Ba<sub>4</sub>Se<sub>3</sub>S in Pmmm, no. 47 / r2SCAN+rVV10 / E<sub>f</sub> -2.40 eV per atom
LaAgGaAl<sub>2</sub> in Imm2, no. 44 / r2SCAN meta-GGA / elastic constant C<sub>11</sub> 138 GPa / elastic constant C<sub>12</sub> 38.6 GPa / elastic constant C<sub>13</sub> 57.6 GPa / elastic constant C<sub>22</sub> 140 GPa / elastic constant C<sub>23</sub> 59.8 GPa / elastic constant C<sub>33</sub> 142 GPa
Cr<sub>7</sub>Se<sub>8</sub> in C2/m, no. 12 / r2SCAN meta-GGA / density of states at the Fermi level 0.36 per eV per atom
Zr<sub>3</sub>Pd<sub>4</sub>Zn<sub>2</sub> in C2/m, no. 12 / r2SCAN meta-GGA / worst-axis resistivity scaling figure of merit ρ<sub>0</sub> × λ 20.5 ×10⁻¹⁶ Ω m²
C10H23NO4 in P-1 / r2SCAN+rVV10 / average QTAIM charge of C 0.06 e / average QTAIM charge of H 0.24 e / average QTAIM charge of O -1.29 e / average QTAIM charge of N -1.03 e
InSbS<sub>2</sub> in R-3m, no. 166 / HSE06 hybrid DFT / theoretical E<sub>g</sub> (with SOC) 0.00 eV
Pb4Zr3TiO12 in Cm / r2SCAN meta-GGA / Bader volume averaged over Pb sites 21.2 Å^3 / Bader volume averaged over Zr sites 10.1 Å^3 / Bader volume averaged over Ti sites 7.3 Å^3 / Bader volume averaged over O sites 13.6 Å^3
Mn3Fe2Ge3O12 in Ia-3d / r2SCAN+U / Ge 4p orbital occupancy per atom 1.0 / DOS-weighted average of E − E<sub>VBM</sub> over occupied Ge 4p states -4.71 eV / O 2p orbital occupancy per atom 5.1 / DOS-weighted average of E − E<sub>VBM</sub> over occupied O 2p states -3.18 eV
Ba2Mg3Bi4 in Cmce / r2SCAN+rVV10 / mean atomic volume 31.1 Å^3/atom
La<sub>6</sub>AlSe<sub>5</sub> in C2/m, no. 12 / r2SCAN+rVV10 / V<sub>zz</sub> at the Al nucleus 0.16 ×10²¹ V/m² / EFG asymmetry (Al) 0.12 / magnitude of C<sub>Q</sub>(Al) 0.560 MHz / highest zero-field quadrupole resonance frequency of the Al nuclei 0.167 MHz
CuCoS<sub>4</sub> in P2<sub>1</sub>/c, no. 14 / r2SCAN meta-GGA / Bader volume averaged over Cu sites 10.8 Å^3 / Bader volume averaged over Co sites 9.8 Å^3 / Bader volume averaged over S sites 17.3 Å^3
SrCu<sub>6</sub>Si<sub>4</sub> in P-6m2, no. 187 / r2SCAN meta-GGA / width of the hyperbolic region 0.00 eV / mean ε2 over 800–2500 nm (interband only, no Drude term) 49